First-principles data

In the lab, Ag2Te (β, Fm-3m) shows a hole mass of 1.5 m_e. We ran OFR2 on Ag2Te [Cmcm] (remark: doubtful: the gap is so narrow that the bands may be inverted) and found that its hole effective mass (harmonic mean over directions) is 0.251 m₀.
We ran PET-OMAD-S (machine-learned potential) on K2ZrBr5Cl [I4mm] and found that its enthalpy of formation is -1.8 eV atom⁻¹.
We ran DFT-PBEsol on LaIr2Zn2 [I4/mmm] (remark: without LO-TO splitting) and found that its top zone-centre optical mode is 241 cm⁻¹.
We ran MACE-MPA-0 (machine-learned potential) on SrLa4Mg [P4/mmm] and found that its V/N is 37 Å³ per atom.
We ran PBEsol+SOC on Pt2PdFe9 [P4/mmm] and found that its density of states N(E) averaged over approximately EF ± 0.4 eV is 1.204 states/eV per atom, its highest spin magnetic moment among all atomic sites is 2.663 Bohr magnetons and its magnitude of the largest atomic orbital magnetic moment is 0.085 Bohr magnetons.
We ran PBEsol+DMFT on Co3Ni [R-3m] (ε_biax = -1.5% in the (0001) plane) and found that its highest long-lived on-site d-electron moment in the paramagnetic (PM) phase is 0.674 Bohr magnetons, its maximum equal-time d-shell moment is 1.584 Bohr magnetons and its quasiparticle mass enhancement is 1.996.
When MgCuS2 [P3m1] is calculated with DFT (LDA), the bulk elastic modulus is 73 GPa.
When Ta2Se5 [C2/c] is calculated with TPSS (remark: doubtful: it includes the strain energy of another functional's geometry), the enthalpy of formation is -0.5 eV atom⁻¹.
We ran r²SCAN+SOC on RuIn2 [P4/mmm] and found that its enthalpy of formation is -0.2 eV atom⁻¹.
We ran rMS-RPBEl on Ti3Te4 [P6_3/m] (remark: doubtful: it includes the strain energy of another functional's geometry) and found that its enthalpy of formation is -0.8 eV atom⁻¹.
Experiment gives unstrained Na2CO3 (phase not stated) a refractive index of 1.535 (single listed value). When Na2CO3 [P63/mmc] (-1.5% biaxial strain in the (0001) plane) is calculated with G0W0+BSE, the binding energy E_bind of the lowest momentum-direct exciton is 1.868 eV and the refractive index at 589 nm including excitonic effects is 1.562.
When AlBNAs [P3m1] is calculated with DFT-r2SCAN, the V/N is 13 Å³ per atom.
We ran DFT-PBEsol on Ga7N2P5 [I-4m2] (uniaxial strain ε = +0.75% along [001]) and found that its hole effective mass (harmonic mean over directions) is 0.158 m₀, its strain energy is 0.303 meV atom⁻¹ and its uniaxial normal stress (compression negative) is 0.774 GPa.
We ran DFT-r2SCAN on SrFeHgGa2 [P4/mmm] (remark: not the ground state; doubtful) and found that its enthalpy of formation is -0.2 eV atom⁻¹.
When V3NbMn2 [P4/mmm] is calculated with SevenNet-l3i5 (machine-learned potential), the bulk elastic modulus is 190 GPa.
When La2Ir3GaSi4 [P-4m2] (under 1.5 GPa pressure) is calculated with BEEF-vdW, the computed band gap is 0.0 eV.
We ran r²SCAN+D3(BJ) on thiourea (CH4N2S) phase VI (under 1 GPa pressure) and found that its average electron effective mass is 1.82 m₀.
When CsCuO [I4/mmm] is calculated with DFT-HSE06, the bulk elastic modulus is 25 GPa.
When MgVO3 [Cmcm] (ε_biax = +2.4% in the (100) plane) is calculated with DFT-r2SCAN, the average electron effective mass is 2.29 m₀.
When Ca3Ag2In [P4/mmm] is calculated with HISS, the computed band gap is 0.0 eV.
When Ti6Al2O [P-3m1] is calculated with TASK, the reflectance at 589 nm is 53.73 %, the refractive index at a wavelength of 589 nm is 3.307, the k (589 nm) is 3.168, the refractive index at a wavelength of 193 nm is 1.453 and the k (193 nm) is 1.853.
We ran optB88-vdW on CsRhS2 [R3m] and found that its enthalpy of formation is -0.9 eV atom⁻¹.
We ran rVV10 on C3H5N9 [P-1] (ε_biax = +1% in the (001) plane) and found that its strain energy is 0.291 meV atom⁻¹ and its mean in-plane normal stress in the tension-positive convention is 0.432 GPa.
We ran DFT-PBEsol on LiYTi2O6 [R3] (+1% uniaxial strain along [11-20]) and found that its V/N is 11 Å³ per atom.